Computed values

Q: What does DFT-r2SCAN give for tetragonal Zr5Si3 [I4/mcm]?
A: The root mean square Fermi velocity is 3.12 10⁵ m/s.

Q: What does DFT-r2SCAN give for Li2CdSb [Fm-3m]?
A: The root mean square Fermi velocity is 11.70 10⁵ m/s.

Q: What does DFT-r2SCAN give for tetragonal Hf2NbSb [I-4]?
A: The root mean square Fermi velocity is 1.92 10⁵ m/s.

Task: estimate the DFT-r2SCAN result for orthorhombic Zr2Ga3 [Fdd2].
Answer: root mean square Fermi velocity 4.08 10⁵ m/s